Computed values

Calculations on the gas-phase reaction of WF6 with (CH3)2NNH2 to form W(CH3N(CH3)NH)F5 by proton transfer and HF elimination with transition-state theory with Eckart tunneling on PBE0-D3(BJ)//ωB97X-D3(BJ) (remark: the same calculation in ωB97M-V missed its lab check on rates) yield a log10 of the high-pressure-limit rate constant (cm³ molecule⁻¹ s⁻¹) at 100 °C of -24.3, a log10 of the high-pressure-limit rate constant (cm³ molecule⁻¹ s⁻¹) at 200 °C of -22.5, a log10 of the high-pressure-limit rate constant (cm³ molecule⁻¹ s⁻¹) at 300 °C of -21.2 and a log10 of the high-pressure-limit rate constant (cm³ molecule⁻¹ s⁻¹) at 400 °C of -20.3.
With ωB97M-V/SMD//B3LYP-D4, we obtain for the aqueous wet-etch step in which HCl breaks the Ge-H bond of GeH(GeH3)2-H (a cluster model for germanium) (adduct-free direct pathway, 1 M etchant as a preformed complex, 3 added explicit waters) (remark: this method missed its lab check; the change with temperature is unreliable; ωB97M-V's barriers for Ge and SiGe are far above those from measured etch rates) a free energy of activation ΔG_act (80 °C, max. rise from reactants or any prior minimum) of 124.6 kJ/mol and a log10 of the pseudo-first-order Eyring rate constant per bond in s⁻¹ at 80 °C and 1 mol/L preassociated etchant of -5.6.
With r2SCAN-D4/SMD//B3LYP-D4, we obtain for the aqueous reaction H4F2O3Si3 (SMILES F[Si]1(F)O[SiH2]O[SiH2]O1) + H2O → SiF2(OH)(OSiH2OSiH2OH) (undissociated molecules at 1 mol/L in pure water, no explicit solvent) (remark: checked against only a few measurements) a free energy of reaction ΔGr (T = 25 °C) of -1.8 kJ/mol.
With PBEsol ΔSCF on r2SCAN+rVV10 geometries, we obtain for a Cl atom (in Cl3Hf; bonded to Hf; Cl-Hf 2.33 Å) of the adsorbed product of the step Si-H* + HfCl4 → Si-HfCl3* + HCl on 4H-SiC(0001), with one H on each top Si atom (coverage 1.02 per nm²) (remark: its lab check passed, but had no case like this; the product may have lower forms) a BE(Cl 2p3/2) relative to E_vac of the surface prior to adsorption (single-line experimental calibration) of 204.11 eV.
Calculations on an O self-interstitial in monoclinic Ga2O3 (charge -1, spin 1/2, about Ci symmetry, nucleus: O with 3 Ga at 1.81 to 1.95 Å, 4.59 Å from the atom with the most spin, mean of 2 alike) with DD-PBE0 on HSE06 geometries (remark: this charge is never the stable one) yield an a_iso(¹⁷O) of -7.09 MHz, an A_dip(¹⁷O) (A∥ = A_iso + 2A_dip) of -1.63 MHz, a nuclear quadrupole coupling constant of ¹⁷O of 6.48 MHz and a Voronoi spin population of the atom of 0.009 electrons.
Calculations on the conversion of adsorbed Al(C2H5)3Cl and adsorbed CoCl into adsorbed Al(C2H5)2Cl and adsorbed Co(C2H5)Cl on Al/Co-terminated CoAl(110) with harmonic transition-state theory on r2SCAN+rVV10//rev-vdW-DF2 (remark: the same calculation in rev-vdW-DF2 missed its lab check on barriers; the energy of spin polarization is rev-vdW-DF2's; the program warned about an electronic state; may be too high, as its change with spin is borrowed; the path may rise further; the barrier may be far too high, as the path may not begin at the reactant's lowest pose; only an estimate, as no saddle converged; the slab's lower magnetic state isn't used; further bonds break past the saddle) yield a log10 of the forward reaction rate per site in s⁻¹ at unit coverages and 200 °C of -1.5, a log10 of the forward reaction rate per site in s⁻¹ at unit coverages and 300 °C of 1.4, a log10 of the forward reaction rate per site in s⁻¹ at unit coverages and 400 °C of 3.4 and a log10 of the reverse rate coefficient in s⁻¹ per surface site at 300 °C, for unit coverages of the reacting species of -3.2.
Calculations on the etch step (*O)(*Si)(*SiF)SiF + HF(g) → (*O)(*Si)SiF2 + *SiHF (HF breaking the Si-Si dimer bond; O inserted in one of its back bonds) on F-terminated Si(100)-(2×1) (one F per dimer atom) (A_cell = 1.18 nm²) with r2SCAN+rVV10 (remark: its k-points omit Γ, so the gap may be too wide) yield a pre-reaction highest occupied energy level of the slab with respect to vacuum of -6.86 eV and a vacuum-aligned LUMO level of the starting slab of -5.20 eV.
With LAK on r2SCAN geometries, we obtain for an O atom (bonded to 2 In and 3 Zn at 2.08 to 2.33 Å) in amorphous InGaZnO4 quenched at 270 K/ps (undefected host, quenched structure no. 4) (remark: such values missed their lab check; a learned potential made the glass) an oxygen-17 quadrupolar coupling C_Q of 2.07 MHz.
With r2SCAN, we obtain for an O atom (of a hydroxyl; neighbours Ga at 1.84 Å (which has 4 O), In at 2.21 Å (6 O); H at 0.966 Å; 0.97 Å from the defect) at interstitial H (charge -1; as a hydroxyl; nearest metals Ga at 2.3 Å, In at 2.7 Å, In at 2.7 Å, Zn at 3.1 Å and In at 3.2 Å) in a-In–Ga–Zn–O with cation ratio In:Ga:Zn = 3:1:2 (remark: not checked against measurements; a learned potential made the glass; metals trap two of the electrons, and in HSE06 such forms are almost never as stable as charge +1; includes a lasting rearrangement of the glass; without the cell's charged background, about 0.2 eV higher per unit of positive charge; with the core hole its sign may differ) an O 1s BE shift (initial state only) vs. mean O BE of the defect-free film of 0.41 eV and an initial-state ΔBE(O 1s) vs. the same atom without the defect of 0.39 eV.
With r2SCAN, we obtain for Hg on Ga's site in wurtzite GaN (P63mc) (net spin 2 μB at charge +1 and 1 μB at charge 0) (remark: one charge would lose its carrier to a band; such energies were too low in their lab check) a vertical emission energy for recombination of a conduction band electron with the defect in charge state +1 of 2.18 eV and a vertical photoionization energy for hole emission from charge state +1 of 0.19 eV.
Calculations on the gas-phase reaction Si(OMe)3(iPr-amd) → Si(OMe)3 + iPr-amd (iPr-amd: N,N'-diisopropylacetamidinato) with a collision-limit estimate on PBE0-D3(BJ) (remark: not checked against measurements) yield a maximum possible log10 k∞ at 200 °C, k∞ in s⁻¹ of -22.9, a maximum possible log10 k∞ at 300 °C, k∞ in s⁻¹ of -15.1 and a maximum possible log10 k∞ at 400 °C, k∞ in s⁻¹ of -9.7.
With ωB97M-V//PBE0-D3(BJ), we obtain for gaseous Ga(allyl) a ground-state 2S+1 of 1.
With HSE06-D3//r2SCAN+rVV10, we obtain for Ta(NMe2)5 adsorbed on AlN(0001), with NH2 on three in four of the top Al atoms and NH3 on the rest (molecular adsorption, coverage 1.00 nm⁻²) (remark: not checked against measurements; the slab has an unscreened polarization field) an E_ads (negative for stable adsorption) of -0.88 eV.
Calculations on the reactant complex of the gas-phase abstraction Cu(dmap)2 + H → Cu(CH3N(CH3)CHCH(CH3)O)(dmap) + H2 (singlet; dmap: 1-dimethylamino-2-propoxide) with PW6B95-D3(BJ)//ωB97X-D3(BJ) (remark: not checked against measurements) yield a relative enthalpy at 298 K (vs. separated reactants) of -67.5 kJ/mol.
With rev-vdW-DF2, we obtain for the reaction Ru(CH2CHCHCH2)(PhEt)(g) → Ru(s) + 8 C(s) + 4 CH4(g) (PhEt: ethylbenzene) (remark: this method missed its lab check, putting depositions too far uphill) an electronic energy of reaction of -5.20 eV, a reaction free energy ΔG(T = 200 °C, pi = 1 bar for each gas) of -7.10 eV, a reaction free energy ΔG(T = 300 °C, pi = 1 bar for each gas) of -7.46 eV and a reaction free energy ΔG(T = 400 °C, pi = 1 bar for each gas) of -7.79 eV.
Calculations on Pd adatom on freestanding monolayer 1T-PtSe2 with HSE06 (remark: such sites, shapes and spins missed their lab check) yield a net spin magnetic moment (q = +1) of 1 Bohr magnetons, a distance from Pd to the nearest Se atom, charge state q = +1 of 2.48 Å, a vertical distance of Pd above the outermost atomic plane, charge +1 of 1.63 Å, a Bader charge of the Pd atom in charge state +1 of 0.29 e, a net spin magnetic moment (q = 0) of 0.0 Bohr magnetons and a distance from Pd to the nearest Se atom, charge state q = 0 of 2.55 Å.